First-principles data

According to r2SCAN+rVV10//rev-vdW-DF2, Al(CH<sub>3</sub>)<sub>3</sub>/Ru(0001) precovered with hfac at a density of 1.3 nm⁻² (1.59 nm² cell, hfac: hexafluoroacetylacetonate) (remark: the same calculation in rev-vdW-DF2 missed its lab check on clean surfaces; an adsorbed state may be short-lived) has a chemisorption or physisorption energy (negative if bound) of -2.47 eV.
According to PBEsol, an isolated Zn adatom on Ir(100) (remark: the same calculation in r2SCAN+rVV10 missed its lab check on metal adatoms) has an adsorption energy relative to the free atom (negative = bound) of -2.886 eV.
At the ωB97M-V/SMD//B3LYP-D4 level, the first transition state in the aqueous cleavage of the Si-Si bond of SiH(OH)2-SiH3 (a cluster model of silicon) by water (helped by NH3) (3 further explicit waters, etchant at 1 mol/L, associative path; at this point: Si-O forms) shows a Wiberg bond index of the Si–Si bond to the leaving group of 0.93, an intrinsic atomic orbital partial charge on the central silicon atom of 1.21 e, an IAO atomic charge on the departing Si atom of 0.33 e and a Wiberg bond index of the forming Si–O bond of 0.18.
According to r2SCAN molecular dynamics, one impact of a neutral 35 eV Ar atom on pristine Si<sub>0.5</sub>Ge<sub>0.5</sub>(100) in the p(2×2) asymmetric-dimer configuration (incident along the normal, on a line that passes 0.80 Å from Ge at the top and 1.81 Å from Ge 1.5 Å below the top, slab at 0 K, at the moment of the greatest force on the projectile) (remark: one trajectory, not a mean) has a net force on the projectile of 55.2 eV/Å, a projectile–nearest Ge distance of 1.49 Å, a height of the topmost host atom minus that of the projectile of -1.07 Å and a kinetic energy carried by the projectile of 15.66 eV.
At the HSE06-D3(BJ)//r2SCAN+rVV10 level, the reaction O-Ge(OEt)3* + Se(SiMe3)2 → O-Ge(OEt)2(Se(SiMe3))* + SiMe3(OEt) (ligand swap with a co-reactant; following O-H* + Ge(OEt)4 → O-Ge(OEt)3* + EtOH; the grafted Ge is bonded to one O of the surface) on α-cristobalite SiO2(101) with 4.9 single silanols per nm² (1.63 nm² cell) (remark: not checked against measurements) shows an activation energy from the adsorbed state of 1.49 eV, a ΔE‡ relative to separated reactants of 0.63 eV, a reverse barrier from the adsorbed products of 1.74 eV and an overall energy barrier including desorption (largest rise from any state to a subsequent one) of 1.49 eV.
At the r²SCAN level, the P<sub>O</sub> defect in rutile SnO<sub>2</sub> (net spin 0 μB at charge +7 and 1 μB at charge +6, in a metastable form at charge +6) (remark: it has rearranged away from the named sites; one charge is never the lowest (negative U); an unsure charge correction; such values missed their lab check) shows a relaxation energy in charge state +7, from the equilibrium geometry of charge state +6 of 0.79 eV, a Huang–Rhys factor in charge state +7, starting from the geometry of charge state +6 of 28, an accepting-mode phonon energy ħΩ for charge state +7, along the +7/+6 configuration coordinate of 21 meV and an accepting-mode phonon energy ħΩ for charge state +6, along the +7/+6 configuration coordinate of 17 meV.
At the binary-encounter-Bethe (BEB) theory on G0W0 levels//ωB97X-D3(BJ) level, gaseous HfCl3(NHMe) (name: trichloro(methylamido)hafnium) (remark: not checked against measurements) shows a total ionization cross section at an incident electron energy of 10 eV of 0.00255 Å², a total ionization cross section at an incident electron energy of 12 eV of 0.275 Å², a total ionization cross section at an incident electron energy of 15 eV of 2.77 Å², a total ionization cross section at an incident electron energy of 20 eV of 7.59 Å², a total ionization cross section at an incident electron energy of 30 eV of 13.9 Å² and a total ionization cross section at an incident electron energy of 50 eV of 18.8 Å².
At the DD-r2SCAN level, the N<sub>O</sub>-H<sub>i</sub> complex in bixbyite In<sub>2</sub>O<sub>3</sub> [Ia-3] (net spin 1 μB at charge +3 and 0 μB at charge +2, in a metastable form at charge +3) (remark: it has rearranged away from the named sites; one charge is never the lowest (negative U); the pair isn't bound at some charges; one vibration describes it poorly; such values missed their lab check) shows a Huang–Rhys factor in charge state +3, starting from the geometry of charge state +2 of 49, an accepting-mode phonon energy ħΩ for charge state +3, along the +3/+2 configuration coordinate of 23 meV, a Huang–Rhys factor in charge state +2, starting from the geometry of charge state +3 of 47, an accepting-mode phonon energy ħΩ for charge state +2, along the +3/+2 configuration coordinate of 28 meV and a free-to-bound emission linewidth at 0 K (electron capture in charge state +3) of 0.46 eV.